Q: What does r2SCAN+rVV10 give for F-43m BeS(110) on R-3c Al2O3(11-23), fit 2?
A: The work of separation is 1.14 J/m², the shortest distance across is 1.56 Å and the interface dipole is 0.995 eV.

Task: estimate the r2SCAN+rVV10 with HSE06 band edges result for δ-Ni$_{2}$Si (100) deposited on cubic cesium hydride (100) (remark: this method failed a lab check: a barrier's change between two metals on one substrate).
Answer: electron barrier 1.02 eV and hole barrier 2.21 eV

Q: What does r2SCAN+rVV10 with HSE06 band edges give for Pm-3m BaZrO3(100) on Fm-3m HfO2(111)?
A: The valence offset (film less substrate) is -0.0375 eV and the conduction offset (film less substrate) is -0.790 eV.

Q: What does r2SCAN+rVV10 with HSE06 band edges give for fcc silver (111) deposited on β-BaO$_{2}$H$_{2}$ (001) (remark: this method failed a lab check: a barrier's change between two metals on one substrate)?
A: The electron barrier is 3.11 eV and the hole barrier is 3.37 eV.

Q: What does r2SCAN+rVV10 give for Fm-3m Ir(111) on Fm-3m BaTe(100) (remark: this method failed a lab check: work of separation)?
A: The work of separation is 1.47 J/m².

Q: What does r2SCAN with HSE06 band edges give for zirconium digermanide deposited on germanium (100)?
A: The electron barrier is 0.485 eV and the hole barrier is 0.167 eV.

Q: What does r2SCAN+rVV10 give for the hexagonal zirconium (0001)/rhombohedral Bi$_{2}$Te$_{2}$Se (0001) interface, lattice match 2?
A: The shortest distance across is 2.79 Å and the interface dipole is 0.0605 eV.

Q: What does r2SCAN+rVV10 give for Immm CsS(101) on F-43m CdS(110)?
A: The work of separation is 0.528 J/m², the shortest distance across is 2.62 Å and the interface dipole is -3.08 eV.

Q: What does DFT (r2SCAN) give for CoSi on amorphous ZrO2 (remark: a learned potential made the glass)?
A: The work function of the parted electrode is 4.57 eV and the unrelaxed work of separation is 1.49 J/m².

Task: estimate the r2SCAN+rVV10 result for the ZrSSe/molybdenum diselenide vdW heterojunction.
Answer: binding energy 15.6 meV/Å², spacing 3.47 Å and interface dipole 0.0880 eV

Q: What does DFT (r2SCAN) give for amorphous SiO$_{2}$/HfO$_{2}$ with a mixed-oxide dipole layer (75% Mo, 25% Ac) (remark: a learned potential made the glass)?
A: The threshold shift is -0.342 V, the added thickness is 4.20 Å and the energy per cation from its crystalline oxide is -0.526 eV.

Q: What does HSE06+SOC give for the Ga$_{0.4375}$Al$_{0.5625}$Sb/In$_{0.0625}$Ga$_{0.9375}$As$_{0.3125}$Sb$_{0.6875}$ heterojunction, pseudomorphic on GaSb(001)?
A: The electron barrier from the first layer into the second is -0.734 eV, the hole barrier from the first layer into the second is -0.198 eV, the theoretical first layer's gap is 1.23 eV and the theoretical second layer's gap is 0.301 eV.

Task: estimate the r2SCAN+rVV10 result for the orthorhombic indium phosphate (010)/hexagonal lithium phosphide (10-11) interface.
Answer: work of separation 2.40 J/m², shortest distance across 1.82 Å and interface dipole 3.04 eV

Q: What does r2SCAN+rVV10 give for P4/nmm CaHBr(001) on Fm-3m K2Pt(111)?
A: The work of separation is 0.179 J/m², the shortest distance across is 3.41 Å and the interface dipole is 0.262 eV.

Task: estimate the r2SCAN+rVV10 result for the hexagonal hafnium diboride (0001)/trigonal Ge$_{2}$As$_{2}$Te$_{5}$ (0001) interface.
Answer: shortest distance across 2.74 Å and interface dipole 0.638 eV

Q: What does r2SCAN+rVV10 give for the cubic iridium (111)/cubic rubidium hexachloroplatinate (111) interface?
A: The shortest distance across is 2.49 Å and the interface dipole is 0.838 eV.

Q: What does r2SCAN+rVV10 give for the hexagonal ruthenium (0001)/wurtz-stannite copper zinc silicon sulfide (010) interface (remark: this method failed a lab check: work of separation)?
A: The work of separation is 1.62 J/m².

Q: What does dielectric-dependent PBE0 give for amorphous La0.5Ti0.5O1.07N0.46 on 4H-SiC (remark: a learned potential made the glass)?
A: The theoretical insulator gap is 3.82 eV.

Task: estimate the r2SCAN+rVV10 with HSE06 band edges result for the orthorhombic InGaN$_{2}$ (010) [wurtzite (10-10)]/wurtz-stannite Cu$_{2}$CdSiSe$_{4}$ (110) heterojunction, lattice match 2.
Answer: valence offset (film less substrate) -0.245 eV and conduction offset (film less substrate) -0.224 eV

Q: What does r2SCAN+rVV10 give for the cubic HfRu (111)/hexagonal BaAgP (0001) interface?
A: The shortest distance across is 2.44 Å and the interface dipole is 2.79 eV.

Q: What does HSE06+SOC give for the Mg$_{0.9375}$Cd$_{0.0625}$S/germanium heterojunction, pseudomorphic on GaAs(110)?
A: The hole barrier from the first layer into the second is -3.13 eV, the theoretical first layer's gap is 4.26 eV and the theoretical second layer's gap is 0.711 eV.

Q: What does r2SCAN+rVV10 with HSE06 band edges give for the orthorhombic Y$_{3}$TaO$_{7}$ (010)/monoclinic bismuth vanadate (010) heterojunction?
A: The valence offset (film less substrate) is 0.807 eV and the conduction offset (film less substrate) is 2.73 eV.

Task: estimate the HSE06+SOC result for the germanium/Sn$_{0.0625}$Ge$_{0.9375}$ heterojunction, pseudomorphic on Si$_{0.75}$Ge$_{0.25}$(110).
Answer: electron barrier from the first layer into the second -0.187 eV, hole barrier from the first layer into the second -0.131 eV, theoretical first layer's gap 0.432 eV and theoretical second layer's gap 0.114 eV

Q: What does r2SCAN+rVV10 give for the hafnium oxide (010) (Pbca)/pyroxene-type BiGaO$_{3}$ (100) interface, lattice match 3?
A: The work of separation is 2.61 J/m², the shortest distance across is 1.88 Å and the interface dipole is 0.447 eV.